Calculated properties

[DFT (r2SCAN)] rutile-type iridium dioxide, dilute Mn dopant (remark: it replaces Ir; with a chemical potential of -0.65 eV for the replaced atom): heat of solution from its element = -3.50 eV
[DFT (r2SCAN)] Pd3Si (Pnma, No. 62), dilute Rh dopant (remark: it replaces Pd; with a chemical potential of -0.38 eV for the replaced atom): heat of solution from its element = -0.19 eV
[DFT (r2SCAN)] Sc6In2O (Fm-3m, No. 225), dilute Co dopant (remark: it replaces In; with a chemical potential of -1.53 eV for the replaced atom): heat of solution from its element = 0.29 eV
[DFT (r2SCAN)] B2 FeRh (Pm-3m), dilute Si solute (remark: it replaces Fe; with a chemical potential of -0.46 eV for the replaced atom): heat of solution from its element = -1.83 eV
[DFT (r2SCAN)] ordered Zr0.25Ti0.75N (Pm-3m, No. 221), dilute Pd dopant (remark: it replaces N; with a chemical potential of -2.92 eV for the replaced atom): heat of solution from its element = 1.83 eV
[DFT (r2SCAN)] La9Ru4In5 (I4/mmm), dilute Si solute (remark: it replaces In; with a chemical potential of -0.9 eV for the replaced atom): heat of solution from its element = -1.10 eV
[DFT (r2SCAN)] CaPt2 (P63/mmc, No. 194), dilute Mg dopant (remark: it replaces Pt; with a chemical potential of -0.75 eV for the replaced atom): heat of solution from its element = -0.89 eV
[DFT (r2SCAN)] YAg2Si2 (I4/mmm, No. 139), dilute B substitutional on Si (B_Si) (remark: with a chemical potential of -0.17 eV for the replaced atom): heat of solution from its element = 1.00 eV